Task: estimate the transition-state theory on rev-vdW-DF2//r2SCAN+rVV10 result for the reaction O-H* + MoCl5 → O-MoCl4* + HCl at a full inhibitor layer of trimethoxy(phenyl)silane (bound by SiPh(OMe)3 + H* → SiC8H11O2* + CH4O; 2.1 per nm²), less one molecule per cell, on a-SiO2 (4.1 OH/nm²) (1.45 nm² surface unit cell, gas-phase pressure of 10 Pa) (remark: not checked against measurements; one patch of a glass that a learned potential made; the reference layer relaxed to a lower form; the slab has a lower form; with estimated vibrations).
Answer: base-10 logarithm of the per-site net rate in s⁻¹ at 250 °C, assuming no competing reactions -2.0, base-10 logarithm of the per-site net rate in s⁻¹ at 400 °C, assuming no competing reactions -1.7 and base-10 logarithm of the per-site net rate in s⁻¹ at 550 °C, assuming no competing reactions -1.5

Task: estimate the HSE06 (relaxed in HSE06) result for interstitial oxygen in amorphous InGaZnO4 (at a site where it rests at charge 0 as a peroxide ion, with O bonded to Ga at 1.95 Å, In at 2.29 Å, and O bonded to Ga at 1.90 Å, Zn at 1.97 Å, Fermi level at the conduction band minimum, against ½O2) (remark: a learned potential made the glass; not checked against measurements, and a related check on crystals missed; one site in one model).
Answer: E_f (q = 0) 0.90 eV, E_f (q = -1) 0.62 eV and E_f (q = -2) -0.81 eV

Q: What does r2SCAN+rVV10 give for monoclinic (P21/c) Hf0.25Zr0.75O2 with uncompensated vacancies on 4.69% of the O sites (stress-free, one quasi-random Zr24Hf8O61 cell) (remark: not checked against measurements)?
A: The energy above the polar orthorhombic phase (Pca2_1) is -27.5 meV per formula unit.

Q: What does PBE0-D3(BJ) give for the gas-phase reaction TaCl4(OMe) → TaHCl4 + HCHO (remark: not checked against measurements; the saddle lies below the separated products)?
A: The ΔH^‡(298 K), single step is 224.9 kJ/mol and the ΔS‡ (298 K, 1 bar), one step is -6 J/(mol K).

Q: What does r2SCAN meta-GGA give for an O atom (bonded to 2 Ga and 1 Zn; 2.98 Å from the defect) at an O vacancy (charge 0; the missing O was bonded to 1 In and 2 Ga; nearest metals Ga at 1.4 Å, In at 1.9 Å, Ga at 2.0 Å, In at 3.5 Å and In at 3.6 Å) in amorphous In-Ga-Zn-O (In:Ga:Zn = 4:1:1) (remark: not checked against measurements; a learned potential made the glass; with the core hole its sign may differ)?
A: The O 1s binding energy shift in the initial-state approximation, relative to the O mean in the pristine film is 0.17 eV and the O 1s binding energy shift without final-state effects, relative to the same atom in the absence of the defect is -0.10 eV.

Q: What does r2SCAN+rVV10 give for a superlattice of alternating rutile TiO2 and SnO2 layers in the (110) orientation (3:1 cation layers per repeat, no external stress) (remark: not checked against measurements; the rutile cell can't hold a distortion that may lower it)?
A: The energy above the phase-separated mixture of 0.75 rutile TiO2 and 0.25 rutile SnO2 is 78.5 meV per formula unit.

Q: What does PBE0-D3(BJ) give for gaseous Zr(NMe2)(OMe)3?
A: The dipole moment is 0.43 D, the HOMO level is -5.91 eV, the calculated frontier orbital energy gap is 5.62 eV, the vibrational zero-point energy is 538.0 kJ/mol, the standard-state entropy at 298 K is 569 J/(mol K) and the harmonic wavenumber of the strongest infrared band is 1208 cm⁻¹.

Task: estimate the RPBE//rev-vdW-DF2 result for surface decomposition of Si3H8* to SiH3SiH2SiH2* + H* on the Si termination of tetragonal-phase MoSi2(112) (remark: the reactant is unbound in this method, so this means little).
Answer: activation barrier relative to the adsorbed reactant 0.46 eV